Computed values

Q: What does r2SCAN+rVV10 give for hexagonal 4H-NdScO3 (P31c structure at its equilibrium lattice parameters) (remark: not checked against measurements; the 4H hexagonal cell's phonons weren't tested)?
A: The mean Nd–X distance (X = bonded atom) is 2.405 Å, the effective CN of Nd atoms is 5.7, the mean Sc–X distance (X = bonded atom) is 2.099 Å and the effective CN of Sc atoms is 5.8.